DFT results

Compound	System	Functional	Remark	Result
initially clean α-Al2O3(0001) surface after adsorption of 10.2 HBr molecules per nm²	reaction HBr(g) → HBr(surface, split or whole), periodic surface cell, 1.37 nm² in area	RPBE//r2SCAN+rVV10	not checked against measurements; a rebuilt layer, which a real surface needn't reach	integral reaction energy at this coverage, averaged from zero coverage -0.33 eV; coverage-averaged reaction energy, 7.3 nm⁻² → this coverage 1.45 eV
HfO2(-111) in the monoclinic phase, hydroxylated, with 2.3 atop and 2.3 bridge-site OH per nm² and 0.8 OH per nm² exchanged for Br	reaction OH(surface) + 1/2 Br2(g) → Br(surface) + 1/2 O2(g) + 1/2 H2(g), periodic surface cell, 1.31 nm² in area	rev-vdW-DF2//r2SCAN+rVV10	not checked against measurements	integral reaction energy at this coverage, averaged from zero coverage 1.46 eV
rearranged form of α-cristobalite SiO2(101) with NH2, after replacing 4.9 NH2 per nm² by Cl	reaction NH2(surface) + 1/2 Cl2(g) → Cl(surface) + 1/2 N2(g) + H2(g), periodic surface cell, 1.63 nm² in area	rev-vdW-DF2//r2SCAN+rVV10	not checked against measurements; the surface is metastable, as it has a lower form	integral reaction energy at this coverage, averaged from zero coverage -0.27 eV
hydroxylated monoclinic ZrO2(-111), with 4.5 bridging OH per nm², after adsorbing 1.5 HCl per nm²	reaction HCl(g) → HCl(surface, split or whole), 1.33 nm² cell	RPBE//r2SCAN+rVV10	not checked against measurements; a rebuilt layer, which a real surface needn't reach	integral reaction energy at this coverage, averaged from zero coverage -1.20 eV; coverage-averaged reaction energy, 0.8 nm⁻² → this coverage -1.18 eV
(2×1)-reconstructed Si(100) with one H on every dimer atom after H→F exchange of 6.8 per nm²	reaction H(surface) + 1/2 F2(g) → F(surface) + 1/2 H2(g), periodic surface cell, 1.18 nm² in area	RPBE//r2SCAN+rVV10	r2SCAN+rVV10 missed its lab check on metals	integral reaction energy at this coverage, averaged from zero coverage -3.50 eV
O adsorbed on clean Al(100), coverage 3.1 nm⁻²	reaction 1/2 O2(g) → O(surface), periodic surface cell, 1.27 nm² in area	RPBE//r2SCAN+rVV10	r2SCAN+rVV10 missed its lab check; a rebuilt layer, which a real surface needn't reach	integral reaction energy at this coverage, averaged from zero coverage -4.04 eV; coverage-averaged reaction energy, 0.8 nm⁻² → this coverage -4.16 eV
Br adsorbed on clean Ag(100), coverage 12.0 nm⁻²	reaction HBr(g) → Br(surface) + 1/2 H2(g), periodic surface cell, 1.33 nm² in area	RPBE//r2SCAN+rVV10	r2SCAN+rVV10 missed its lab check; a rebuilt layer, which a real surface needn't reach	integral reaction energy at this coverage, averaged from zero coverage -0.35 eV
O adsorbed on clean Cu(110), coverage 8.4 nm⁻²	reaction 1/2 O2(g) → O(surface), periodic surface cell, 0.72 nm² in area	rev-vdW-DF2//r2SCAN+rVV10	r2SCAN+rVV10 missed its lab check; a rebuilt layer, which a real surface needn't reach	integral reaction energy at this coverage, averaged from zero coverage -1.87 eV; coverage-averaged reaction energy, 5.6 nm⁻² → this coverage -1.70 eV
initially bare (111)-oriented bixbyite In2O3 after a surface uptake of 4.5 × 10¹⁴ H atoms/cm²	reaction 1/2 H2(g) → H(surface), periodic surface cell, 1.78 nm² in area	RPBE//r2SCAN+rVV10	not checked against measurements; a rebuilt layer, which a real surface needn't reach; electrons probably enter the slab's conduction band, so it's sensitive to the cell and method	integral reaction energy at this coverage, averaged from zero coverage -0.24 eV; coverage-averaged reaction energy, 2.3 nm⁻² → this coverage 0.00 eV
hydroxylated β-Ga2O3(010) (initially 5.8 terminal and 5.8 bridging OH/nm²) with 5.8 OH/nm² replaced by Cl	reaction OH(surface) + HCl(g) → Cl(surface) + H2O(g), periodic surface cell, 1.37 nm² in area	rev-vdW-DF2//r2SCAN+rVV10	not checked against measurements	integral reaction energy at this coverage, averaged from zero coverage -0.34 eV; coverage-averaged reaction energy, 2.9 nm⁻² → this coverage -0.15 eV
clean (100) surface of cubic TaN after uptake of 10.4 Cl atoms/nm²	reaction Cl(g) → Cl(surface), periodic surface cell, 0.77 nm² in area	r2SCAN+rVV10	not checked against measurements; a rebuilt layer, which a real surface needn't reach; r2SCAN+rVV10's magnetism here may be an artefact; the slab may be too thin; the starting surface has a lower form	integral reaction energy at this coverage, averaged from zero coverage -3.93 eV
bare AlN(10-10) following fluorine adsorption, 19.4 × 10¹⁴ cm⁻² F added	reaction HF(g) → F(surface) + 1/2 H2(g), periodic surface cell, 0.93 nm² in area	r2SCAN+rVV10	not checked against measurements; a rebuilt layer, which a real surface needn't reach	integral reaction energy at this coverage, averaged from zero coverage -1.13 eV